DFT results

Within LDA, a neutral Si vacancy (next to 6 Co, 1 Ni and 6 Si) in Co3NiSi4 in R3 (32-atom cell) is found to have a density of states N(E) averaged over approximately E_F ± 0.4 eV of 0.354 states/eV per atom.
The point defect Se_{Bi} in zinc-blende GaBi (12.5% Se doping) was studied in WC, where its density of states N(E) averaged over approximately E_F ± 0.4 eV equals 0.182 states/eV per atom.
Within r2SCAN, the point defect Ti_{i}⁰ in Ti3Ta3Al2C4 in P-3m1 (48-atom simulation cell) is found to have a density of states N(E) averaged over approximately E_F ± 0.4 eV of 0.333 states/eV per atom.
MnWCoNi in Fmmm was studied in PW91, where its density of states N(E) averaged over approximately E_F ± 0.4 eV equals 1.097 states/eV per atom.
CuGaAl in F-43m was studied in r2SCAN+D4, where its density of states N(E) averaged over approximately E_F ± 0.4 eV equals 0.262 states/eV per atom.
The point defect O_{N} (site 1 of 3) in Hf3CN2 in P2/m (12.5% O doping) was studied in PBEsol, where its density of states N(E) averaged over approximately E_F ± 0.4 eV equals 0.266 states/eV per atom.
Within PBE, MgAg in R-3m is found to have a density of states N(E) averaged over approximately E_F ± 0.4 eV of 0.310 states/eV per atom.
Within r2SCAN+D3(BJ)-ATM, TaWSSe3 in P3m1 (remark: doubtful) is found to have a density of states N(E) averaged over approximately E_F ± 0.4 eV of 0.361 states/eV per atom.
Within LDA, RhNiAs in P4/nmm is found to have a density of states N(E) averaged over approximately E_F ± 0.4 eV of 0.260 states/eV per atom.
The point defect Vac_{Te}⁰ (next to 3 Mo) in MoVS2Te2 in P3m1 (24-atom simulation cell) was studied in PBE+D3(BJ), where its density of states N(E) averaged over approximately E_F ± 0.4 eV equals 0.464 states/eV per atom, its spin polarization ratio near the Fermi energy equals -17.01 %, its net spin magnetization integrated over the cell equals 3.061 μB and its largest on-site spin moment equals 0.617 μB.
The point defect Ga_{Si} in WSiC2 in R3m (on 1 of 7 sublattice sites) was studied in PBE, where its density of states N(E) averaged over approximately E_F ± 0.4 eV equals 0.369 states/eV per atom.
Within PBE, Cu substituting for Ni in L10 NiFe in P4/mmm (25% Cu) is found to have a density of states N(E) averaged over approximately E_F ± 0.4 eV of 0.794 states/eV per atom, a spin polarization ratio near the Fermi energy of -45.74 %, a net spin magnetization integrated over the cell of 12.49 μB and a largest on-site spin moment of 2.632 μB.
The point defect V_{Si}⁰ (next to 3 C) in Si5C4Ge in Cm (30-atom simulation cell) was studied in LAK, where its density of states N(E) averaged over approximately E_F ± 0.4 eV equals 0.046 states/eV per atom.
Within PBE+D3(BJ), the point defect V_{Se}⁰ (site 2 of 7) in Nb4Se7Te in P3m1 (36-atom simulation cell) (remark: doubtful) is found to have a density of states N(E) averaged over approximately E_F ± 0.4 eV of 0.705 states/eV per atom.
A neutral Nb-on-W antisite (next to 4 Nb and 4 W) in NbW4 in I4/mmm (25-atom cell) was studied in r2SCAN, where its density of states N(E) averaged over approximately E_F ± 0.4 eV equals 0.399 states/eV per atom.
Within LDA, VRu2Fe in Fm-3m is found to have a density of states N(E) averaged over approximately E_F ± 0.4 eV of 1.014 states/eV per atom, a spin polarization ratio near the Fermi energy of -18.70 % and a largest on-site spin moment of 2.835 μB.
Within r2SCAN, the point defect B_{Ge} (site 2 of 2) in R8 Ge (on 1 of 32 sublattice sites) is found to have a density of states N(E) averaged over approximately E_F ± 0.4 eV of 0.105 states/eV per atom.
The point defect S_{C} in Hf2CO in R-3m (14.3% S doping) was studied in optB86b-vdW, where its density of states N(E) averaged over approximately E_F ± 0.4 eV equals 0.325 states/eV per atom.
Th-site Ba in Ge2Th in Cmmm (Ba doping level: 10%) was studied in rev-vdW-DF2, where its density of states N(E) averaged over approximately E_F ± 0.4 eV equals 0.413 states/eV per atom.
Within LDA, the point defect Zn_{Mn} in half-Heusler AuMnSn (25% Zn doping) is found to have a density of states N(E) averaged over approximately E_F ± 0.4 eV of 0.355 states/eV per atom, a spin polarization ratio near the Fermi energy of 7.41 %, a net spin magnetization integrated over the cell of 11.69 μB and a largest on-site spin moment of 3.804 μB.
The point defect Si_{Sb} in famatinite Cu3SbS4 (on 1 of 4 sublattice sites) was studied in PBEsol (remark: doubtful: the average over energy may be far from the value at the Fermi level itself, and can even change the other way), where its density of states N(E) averaged over approximately E_F ± 0.4 eV equals 0.294 states/eV per atom.
The point defect Ge_{Si}⁰ in Pt4GeSi in C2/m (24-atom simulation cell) was studied in vdW-DF-C09, where its density of states N(E) averaged over approximately E_F ± 0.4 eV equals 0.262 states/eV per atom.
The point defect Ca_{Ag} (site 1 of 2) in Ag2Cu3Se4 in P-43m (on 1 of 8 sublattice sites) was studied in PBEsol, where its density of states N(E) averaged over approximately E_F ± 0.4 eV equals 0.638 states/eV per atom.
MoTe2 in P21/m was studied in r2SCAN, where its density of states N(E) averaged over approximately E_F ± 0.4 eV equals 0.321 states/eV per atom.
Within PBE, the point defect V_{N}⁰ in rock-salt TiN (32-atom simulation cell) is found to have a density of states N(E) averaged over approximately E_F ± 0.4 eV of 0.431 states/eV per atom.
Ge substituting for As in Cu4SbAs in P4mm (under +2.25% of biaxial strain in the (001) plane, 1 in 4) was studied in PBE, where its density of states N(E) averaged over approximately E_F ± 0.4 eV equals 0.327 states/eV per atom.
Within r2SCAN, the point defect S_{N} (site 1 of 2) in Hf5C2N3 in C2/m (on 1 of 9 sublattice sites) is found to have a density of states N(E) averaged over approximately E_F ± 0.4 eV of 0.227 states/eV per atom.
A neutral Fe vacancy (next to 8 Fe) in MnFe3 in P4/mmm (32-atom cell) was studied in vdW-DF-cx, where its density of states N(E) averaged over approximately E_F ± 0.4 eV equals 1.315 states/eV per atom, its spin polarization ratio near the Fermi energy equals 40.92 %, its net spin magnetization integrated over the cell equals 54.2 μB and its largest on-site spin moment equals 2.035 μB.
TiTa2Nb3N6 in P3m1 was studied in PBEsol, where its density of states N(E) averaged over approximately E_F ± 0.4 eV equals 0.301 states/eV per atom.
PtPd5GeSi2 in P1 was studied in PBEsol, where its density of states N(E) averaged over approximately E_F ± 0.4 eV equals 0.227 states/eV per atom.
Ni3Cu3Sn2 in Pmm2 was studied in PBE, where its density of states N(E) averaged over approximately E_F ± 0.4 eV equals 0.528 states/eV per atom.
Within PBEsol, Ta2WMoSi8 in Cmm2 is found to have a density of states N(E) averaged over approximately E_F ± 0.4 eV of 0.248 states/eV per atom.